First-principles data

tetragonal VPt₆Ga (P4/mmm) by r²SCAN => sizes of spin moments (with spin-orbit coupling, V) 1.36 μB
rhombohedral NaCmPo₂ (R-3m) by r2SCAN+rVV10 => sizes of spin moments (with spin-orbit coupling, Cm) 6.72 μB
monoclinic Cs₃Y₂US₆ (C2/m) by r2SCAN+rVV10 => sizes of spin moments (with spin-orbit coupling, U) 2.43 μB, net spin moment (with spin-orbit coupling) 2.86 μB per formula unit
monoclinic Tl₅Rh₂Cl₁₂ (C2/m) by r2SCAN+rVV10 => sizes of spin moments (with spin-orbit coupling, Rh) 0.18 μB
MnRhIr3 (Cm) by r²SCAN => sizes of spin moments (with spin-orbit coupling, Mn) 3.58 μB
tetragonal NiPtTeO₆ (P4₂nm) by r2SCAN+U => sizes of spin moments (with spin-orbit coupling, Ni) 1.68 μB
VAu3 (P4/nmm) by r²SCAN => sizes of spin moments (with spin-orbit coupling, V) 1.90 μB
trigonal CePaCo₂P₂ (P-3m1) by r²SCAN => sizes of spin moments (with spin-orbit coupling, Ce) 0.61 μB, sizes of spin moments (with spin-orbit coupling, Co) 0.46 μB
Ba3Ce2UAs6 (C2/m) by r2SCAN+rVV10 => sizes of spin moments (with spin-orbit coupling, Ce) 0.63 μB, sizes of spin moments (with spin-orbit coupling, U) 1.48 μB
monoclinic K₃Sr₂AmO₆ (C2/m) by r²SCAN => sizes of spin moments (with spin-orbit coupling, Am) 3.86 μB, net spin moment (with spin-orbit coupling) 3.87 μB per formula unit
MnAuZn2 (I-4m2) by r²SCAN => sizes of spin moments (with spin-orbit coupling, Mn) 3.98 μB, net spin moment (with spin-orbit coupling) 4.01 μB per formula unit
rhombohedral K₂RuTe₃O₁₂ (R-3m) by r²SCAN => sizes of spin moments (with spin-orbit coupling, Ru) 1.14 μB
monoclinic VSbO₂ (C2/m) by r2SCAN+U => sizes of spin moments (with spin-orbit coupling, V) 1.69 μB, net spin moment (with spin-orbit coupling) 2.14 μB per formula unit
triclinic Ni₄Pt₂Ge (P1) by r²SCAN => sizes of spin moments (with spin-orbit coupling, Pt) 0.15 μB, net spin moment (with spin-orbit coupling) 2.29 μB per formula unit
cubic Eu₄Bi₃ (I-43d) by r2SCAN+rVV10 => sizes of spin moments (with spin-orbit coupling, Eu) 6.80 μB
tetragonal RaCe₂MnS₅ (I4/mcm) by r²SCAN => sizes of spin moments (with spin-orbit coupling, Ce) 0.98 μB, sizes of spin moments (with spin-orbit coupling, Mn) 4.00 μB, net spin moment (with spin-orbit coupling) 1.98 μB per formula unit
orthorhombic Y₄SnBiN (Cmcm) by r2SCAN+rVV10 => sizes of spin moments (with spin-orbit coupling, Y) 0.13 μB, net spin moment (with spin-orbit coupling) 1.57 μB per formula unit
rhombohedral Hf₂ZrCu₉ (R-3m) by r²SCAN => sizes of spin moments (with spin-orbit coupling, Zr) 0.25 μB, net spin moment (with spin-orbit coupling) 0.84 μB per formula unit
orthorhombic CsCuAm₂Se₄ (Cmcm) by r2SCAN+rVV10 => sizes of spin moments (with spin-orbit coupling, Cu) 0.14 μB, sizes of spin moments (with spin-orbit coupling, Am) 5.85 μB, net spin moment (with spin-orbit coupling) 11.72 μB per formula unit
monoclinic UP₂O₈Cl (C2/m) by r²SCAN => sizes of spin moments (with spin-orbit coupling, U) 0.82 μB
monoclinic CeHfF₇ (P2₁) by r2SCAN+U => sizes of spin moments (with spin-orbit coupling, Ce) 0.93 μB, net spin moment (with spin-orbit coupling) 0.99 μB per formula unit
monoclinic Cs₂Np₂O₇ (C2/m) by r2SCAN+U => sizes of spin moments (with spin-orbit coupling, Np) 0.80 μB
trigonal Ti₄Co₂Pt₃ (P-3m1) by r²SCAN => sizes of spin moments (with spin-orbit coupling, Co) 1.75 μB, net spin moment (with spin-orbit coupling) 3.78 μB per formula unit
triclinic NpH₃CPO₅ (P-1) by r2SCAN+rVV10 => sizes of spin moments (with spin-orbit coupling, Np) 0.69 μB